Computed values

Task: estimate the binary-encounter-Bethe (BEB) theory on Hartree-Fock orbitals with an ωB97M-V threshold result for gaseous ZrF3(NMe2) (name: (dimethylamido)trifluorozirconium) (remark: not checked against measurements; Hartree-Fock's electronic state may differ from DFT's).
Answer: electron-impact ionization rate coefficient (Maxwellian electrons, kT = 2 eV) 2.1e-16 m³/s, electron-impact ionization rate coefficient (Maxwellian electrons, kT = 3 eV) 1.6e-15 m³/s, electron-impact ionization rate coefficient (Maxwellian electrons, kT = 5 eV) 1.1e-14 m³/s and electron-impact ionization rate coefficient (Maxwellian electrons, kT = 10 eV) 6.9e-14 m³/s

Task: estimate the harmonic transition-state theory on optB88-vdW//rev-vdW-DF2 result for the elementary step SiI2CH2CHCH2* → CH2CHCH2* + SiI2* on CoSi(100) with mixed Co/Si termination (remark: the same calculation in rev-vdW-DF2 missed its lab check on barriers; close to its periodic image, so may depend on the cell's size).
Answer: log10 of the backward rate constant in s⁻¹ (300 °C, per site at unit coverages) 3.7

Q: What does ωB97X-D3(BJ) give for the transition state of the gas-phase reaction HfCp2Cl2 + SiF(OH)(OSiH3)2 → Hf(OSiF(OSiH3)2)CpCl2 + CpH (singlet path; second reactant: a molecular model of a silanol beside a fluoride; surface modeled: silica)?
A: The Hf-C distance (breaking bond) is 2.54 Å, the Hf-C Mayer bond order (breaking bond) is 0.78, the H-O distance (breaking bond) is 1.27 Å, the H-O Mayer bond order (breaking bond) is 0.33, the Hf-O distance (forming bond) is 2.10 Å and the Hf-O Mayer bond order (forming bond) is 0.59.

Task: estimate the rev-vdW-DF2 result for one In atom on substrate-free monolayer 1H-TaS2 with one vacant Ta site (saddle-point geometry for through-sheet diffusion) (remark: the highest hop lies on one face, not in the crossing).
Answer: distance from the sheet's mid-plane 3.36 Å, Bader charge of In 0.73 e, Hirshfeld moment of In 0.04 μB, net spin moment 0.28 μB, shortest In-S distance 2.68 Å and deformation energy of the sheet 0.41 eV

Task: estimate the HSE06 on r2SCAN geometries result for a Zn atom (neighbours O at 1.93, 1.94 and 2.04 Å; nearest metal Zn at 2.71 Å; 1.97 Å from the defect) at an O vacancy (charge +1; the missing O was bonded to 4 Zn; nearest metals Zn at 1.8 Å, Zn at 2.0 Å, Zn at 2.2 Å, Zn at 2.7 Å and Zn at 3.6 Å) in gallium zinc oxide (amorphous, 1 Ga per 5 Zn) (remark: a learned potential made the glass; this form is never the stable one in HSE06).
Answer: net s spin on the atom (in its PAW sphere) 0.045 electrons, net p spin on the atom (in its PAW sphere) 0.051 electrons and net d spin on the atom (in its PAW sphere) 0.008 electrons

Task: estimate the ωB97M-V/SMD//B3LYP-D4 with 12 explicit outer waters and a learned potential's vibrations result for the aqueous conversion of [As(C4H3O6)(OH)3]⁻ (octahedral, singlet, ligand bound by 2 alcohol O and 1 carboxyl O, protonated at carboxyl O) to [As(C4H4O6)(OH)4]⁻ (octahedral, singlet, ligand bound by 2 alcohol O, protonated at carboxyl O ×2) (balanced by liquid water; ligand, in any protonation state: L-tartrate) (remark: not checked against measurements; unsure by about 10 kJ/mol).
Answer: standard Gibbs energy change at 25 °C 12.0 kJ/mol

Q: What does HSE06-D3(BJ)//r2SCAN+rVV10 give for the reaction O-Hf(C5H5)(NMe2)2* + iPrOH → O-Hf(C5H5)(NMe2)(OiPr)* + HNMe2 (co-reactant's ligand exchange; following O-H* + HfCp(NMe2)3 → O-Hf(C5H5)(NMe2)2* + HNMe2; the grafted Hf is bonded to one O of the surface) on α-cristobalite SiO2(101) with 4.9 single Si-OH groups per nm² (1.63 nm² supercell) (remark: not checked against measurements; other bonds change too)?
A: The reaction energy (from the separated reactants to the separated products) is -0.83 eV, the reaction energy (from the separated reactants to the adsorbed products, before desorption) is -1.10 eV and the desorption energy of the gaseous product is 0.28 eV.

Task: estimate the transition-state theory on rev-vdW-DF2//r2SCAN+rVV10 result for the reaction PH3(g) → PH2* + H* (dissociative adsorption; PH2 goes to the Si atom and H to the As atom) at the two atoms of one dimer (bare Si and bare As) on clean Si(001)-(2×1) (2.36 nm² supercell) (remark: r2SCAN+rVV10 missed its lab check on barriers; a higher saddle may lie on the way; the adsorbed state is at another site).
Answer: log10 of the rate constant of crossing the barrier in s⁻¹ (from the adsorbed state, 400 °C) 4.2, log10 of the rate constant of crossing the barrier in s⁻¹ (from the adsorbed state, 600 °C) 6.1, log10 of the rate constant of crossing the barrier in s⁻¹ (from the adsorbed state, 800 °C) 7.3 and log10 of the rate constant of crossing the barrier in s⁻¹ (from the adsorbed state, 1000 °C) 8.1

Task: estimate the DFT (r2SCAN) result for N on O's site in amorphous In-Zn oxide (In:Zn = 1:5) (mean over sites, Fermi level at the conduction band minimum, against ½N2 and ½O2) (remark: a learned potential made the glass; not checked against measurements, and a related check on crystals missed; a single hole may be bound too weakly).
Answer: formation energy (charge 0) 4.53 eV

Q: What does hybrid DFT (HSE06) give for V_O near the a-Al2O3/a-InGaZnO4 interface (d = 3.9 Å from interface 2 into a-InGaZnO4, first shell 3 Ga / 1 Zn) (remark: one site in one model; one charge is only metastable; the glass itself may hold the carrier; an unsure charge correction; this method missed its lab check)?
A: The transition level above valence band of amorphous InGaZnO4 (+1/0) is 2.67 eV, the transition level below conduction band of amorphous InGaZnO4 (+1/0) is -0.05 eV, the transition level above valence band of amorphous Al2O3 (+1/0) is 2.58 eV and the transition level below conduction band of amorphous Al2O3 (+1/0) is 2.86 eV.

Task: estimate the r2SCAN+rVV10 result for pseudomorphic Rh/Ir(111) (3 ML).
Answer: work function 5.20 eV, shortest distance from the first layer to substrate Ir 2.70 Å, Bader charge per atom of the first layer 0.04 e, magnitude of the top layer's Hirshfeld spin moment per atom 0.35 μB and top layer's d-band centre relative to the Fermi level -1.87 eV

Task: estimate the DFT (r2SCAN) result for a Ga atom (bonded to 5 O; 3.99 Å from the defect) at an O vacancy (charge 0; the missing O was bonded to 4 Ga; nearest metals Ga at 1.4 Å, Ga at 2.0 Å, Ga at 2.1 Å, Ga at 2.2 Å and Ga at 3.4 Å) in amorphous Ga2O3 (remark: not checked against measurements; a learned potential made the glass; with the core hole its sign may differ).
Answer: initial-state Ga 1s binding-energy shift (relative to its element's mean in the defect-free film) 0.28 eV and initial-state Ga 1s binding-energy shift (relative to the same atom without the defect) 0.12 eV

Q: What does B2GP-PLYP-D3(BJ)//ωB97X-D3(BJ) give for the NH3⁺ + InCl2 + 2e⁻ fragmentation channel of gas-phase InCl2(NH3) under electron impact (remark: not checked against measurements)?
A: The thermochemical threshold energy at 0 K is 10.92 eV.

Task: estimate the DFT (r2SCAN) result for the bcc Ta/fcc Cu heterointerface with Ta(110) ∥ Cu(111) as the contact planes (energetically preferred of 3 small samples, layers given bottom to top with 10 and 14 surface cells, strained no more than 1.6%, upper close-packed rows at 9° to the lower, approx. 25% of atoms randomly exchanged between the two atomic layers at the interface) (remark: the mixing is imposed, and needn't be stable).
Answer: shortest Ta-Cu distance (between the lower Ta and the upper Cu) 2.52 Å

Task: estimate the r2SCAN-D4//ωB97X-D3(BJ) result for gaseous MnCp(OH)⁺ (quintet, cation of: (cyclopentadienyl)(hydroxo)manganese).
Answer: electronic energy of the triplet relative to the quintet 0.29 eV

Q: What does hybrid DFT (HSE06) give for the H-C pair (H_i–C_i) in Si (charge 0, spin 1/2, about C1 symmetry, nucleus: Si with 4 Si at 2.33 to 2.36 Å, 3.69 Å from the atom with the most spin) (remark: the isotropic part lacks core polarization)?
A: The principal ²⁹Si hyperfine value (smallest in size) is -23.2 MHz, the principal ²⁹Si hyperfine value (middle in size) is -24.1 MHz and the principal ²⁹Si hyperfine value (largest in size) is -33.0 MHz.

Q: What does DFT (r2SCAN) give for a freestanding 0.43-nm-thick (100)-oriented thin film of cubic Mo3Si (molybdenum silicide) [Pm-3n, cubic] (3 atomic planes, Mo/Si termination top and bottom, 300 K, I ∥ less conductive in-plane <100> axis) (remark: not checked against measurements; magnetic here, unlike the bulk, perhaps spuriously)?
A: The ballistic conductance per width (Fermi level shifted by -0.2 eV) is 5.13 G₀/nm, the ballistic conductance per width (Fermi level shifted by -0.1 eV) is 5.00 G₀/nm, the ballistic conductance per width (Fermi level shifted by +0.1 eV) is 5.08 G₀/nm and the ballistic conductance per width (Fermi level shifted by +0.2 eV) is 5.10 G₀/nm.

Task: estimate the HSE06 ΔSCF on r2SCAN geometries result for a metal with a share of the trapped electrons at interstitial H (charge -1; with two electrons trapped on metals) in amorphous 1:3:6 indium-gallium-zinc oxide (remark: not checked against measurements; a learned potential made the glass; some sites may ionize in a larger cell; some sites include a lasting rearrangement of the glass; most sites are probably less stable than at charge +1).
Answer: scatter (1σ) of the core-level In 3d binding-energy shift (over 11 sites where that is In) 0.33 eV and scatter (1σ) of the core-level Zn 2p binding-energy shift (over 10 sites where that is Zn) 0.54 eV

Q: What does r2SCAN+rVV10 give for the reaction Cl* + H* → HCl(g) (recombinative desorption) at the two atoms of one dimer (Ge-Cl and Ge-H) on otherwise H-covered Si(001)-2×1, with its top three layers of Ge (2.36 nm² supercell)?
A: The zero-point correction to the activation barrier is -0.07 eV and the zero-point correction to the reaction energy (to the separated products) is -0.06 eV.

Task: estimate the optB88-vdW//rev-vdW-DF2 result for CH3N(CH2)CHCHN(CH2)CH3* ⟶ CH3N(CH2)CHCN(CH2)CH3* + H* at the Ni-terminated (100) facet of δ-phase Ni2Si (lattice constants b < a < c) (remark: not checked against measurements).
Answer: reaction energy (each species adsorbed separately) 1.01 eV

Q: What does r2SCAN+rVV10 on rescaled r2SCAN geometries give for interstitial N in PtAl2 [Fm-3m] (under 1 bar each of NH3 and H2, if no compound forms) (remark: not checked against measurements; a lower, broken-up form of the interstitial isn't counted)?
A: The log10 of the solubility in N atoms per host atom (100 °C) is -22.2, the log10 of the solubility in N atoms per host atom (400 °C) is -11.6 and the log10 of the solubility in N atoms per host atom (800 °C) is -6.4.

Q: What does DFT (r2SCAN) give for cubic Rh [Fm-3m, cubic] (under uniaxial tension along [111], all other stress components relaxed) (remark: not checked against measurements; run without spin, though a magnetic state lies lower at the highest stress; in r2SCAN an instability sets in before the peak)?
A: The engineering tensile strain at the peak stress is 20 %.

Task: estimate the hybrid DFT (HSE06) result for V_O near the a-La2O3/a-SiO2 interface (0.5 Å into the amorphous La2O3 from interface 1, total charge +2, reaction: H in the O vacancy + H on a nearby anion → the vacancy + H2) (remark: one path at one site in one model; the end is hardly a minimum; more than one step, with one saddle converged; not checked against measurements).
Answer: reverse barrier 0.01 eV

Task: estimate the LAK on r2SCAN geometries result for an O atom (bonded to 2 In and 1 Ga at 1.84 to 2.13 Å) in indium gallium oxide (amorphous, 1 In per 1 Ga) (quenched sample no. 1, free of defects) (remark: such values missed their lab check; a learned potential made the glass).
Answer: quadrupole coupling C_Q of ¹⁷O 5.15 MHz

Task: estimate the HSE06+D3(BJ)//r2SCAN+rVV10 result for a single Ag adatom on hydroxylated α-Al2O3(0001), with 15.3 bridging OH per nm² (unreacted with the surface) (remark: the same calculation in r2SCAN+rVV10 missed its lab check).
Answer: binding energy against the free atom (positive if bound) 0.53 eV

Task: estimate the B2GP-PLYP-D3(BJ)//ωB97X-D3(BJ) result for the electron-induced loss of a singly charged hydrogen cation from gas-phase TaHF leaving neutral TaF and 2 free electrons (remark: not checked against measurements; a ground state's spin is unsure; spin-contaminated).
Answer: thermochemical threshold energy at 0 K 16.32 eV

Task: estimate the scalar-relativistic r2SCAN result for an isolated pair of neutral Sr and Pt atoms (lowest electronic state found, the interaction energy over the bare nuclei's repulsion) (remark: not checked against measurements; lacks spin-orbit coupling, which matters here).
Answer: screening function (1.8 Å apart) 6e-05, screening function (2 Å apart) -0.000112 and screening function (2.2 Å apart) -0.000195

Task: estimate the r2SCAN on r2SCAN+rVV10 geometries result for a B atom (in B2H6; bonded to 4 H, and to Zr of the surface) of reacted B2H6 (rearranged) on bare monoclinic ZrO2(-111) (coverage 0.75 per nm²) (remark: other products may be lower).
Answer: Bader charge of B (ground state) 1.75 e, Bader charge of B (with the core hole, counting its charge) -0.04 e and adsorbate's gain of Bader electrons with the core hole (which overstates the charge transfer) 0.23

Q: What does r2SCAN+rVV10 give for H2 adsorbed on a full inhibitor layer of butanal (bound by butanal → C4H7O* + ½ H2; 4.0 per nm²) on bare tungsten(110) (surface cell area 1.48 nm²) (remark: this method missed its lab check on layers' densities and losses)?
A: The molecular adsorption energy (negative if bound) is -0.05 eV.

Q: What does harmonic transition-state theory on optB88-vdW//rev-vdW-DF2 give for the fragmentation of surface-bound SiCl3CH3 into surface-bound CH3 and SiCl3 on the silicon-terminated (10-11) face of MoSi2 in its hexagonal form (remark: the same calculation in rev-vdW-DF2 missed its lab check on barriers)?
A: The log10 of the forward rate constant in s⁻¹ (200 °C) is -9.4, the log10 of the forward rate constant in s⁻¹ (300 °C) is -5.4, the log10 of the forward rate constant in s⁻¹ (400 °C) is -2.7, the log10 of the backward rate constant in s⁻¹ (300 °C, per site at unit coverages) is -6.7 and the log10 of the reaction probability per collision from the gas (300 °C) is -16.8.

Task: estimate the optB88-vdW//rev-vdW-DF2 result for the decomposition of surface-bound CH3CHCH2 to surface-bound CH3CHCH and hydrogen adatom on Mo(110) (remark: the same calculation in rev-vdW-DF2 missed its lab check).
Answer: activation barrier from the adsorbed reactant 0.44 eV and energy of the transition state relative to the gas-phase reactant -1.19 eV

Task: estimate the transition-state theory on optB88-vdW//r2SCAN+rVV10 result for the reaction C11H19O2* + H2 → Hthd + H* at a full inhibitor layer of 2,2,6,6-tetramethyl-3,5-heptanedione (enol) (bound by Hthd + NH2* → C11H19O2* + NH3; 1.7 per nm²) on amorphous Si3N4 with surface densities of 4.3 NH2 and 4.3 NH per nm² (1.16 nm² supercell, gas pressure 10 Pa) (remark: r2SCAN+rVV10 missed its lab check on layers' densities and losses; crowded by its periodic images; its edge-sharing tetrahedra may be unusually reactive; one patch of a glass that a learned potential made; the slab has a lower form).
Answer: log10 of the net rate per site in s⁻¹, ignoring competing reactions (150 °C) -22.0, log10 of the net rate per site in s⁻¹, ignoring competing reactions (250 °C) -17.4, log10 of the net rate per site in s⁻¹, ignoring competing reactions (350 °C) -14.3 and log10 of the net rate per site in s⁻¹, ignoring competing reactions (450 °C) -12.0